Calculated properties

1. diarsenic trisulfide, isolated sheet, uniaxial strain of +2% in the sheet plane, transverse to the shortest primitive vector: DFT (PBEsol) ionization potential 5.65 eV
2. Zn₂CoRhLa₂ (Pnma): DFT (PBE) net magnetization 0.00 μB per atom
3. GeSi₂N₄ (Pm): DFT (PBE) a 7.785 angstrom, lattice parameter b 2.985 angstrom, lattice parameter c 7.815 angstrom, crystallographic density D_x 3.891 g/cm3, average nearest-neighbor distance 1.757 angstrom, β (conventional cell) 119.7 degrees
4. Nb₂Se₅ (I4/mmm): SevenNet-0 (machine-learned potential) compression modulus 50 GPa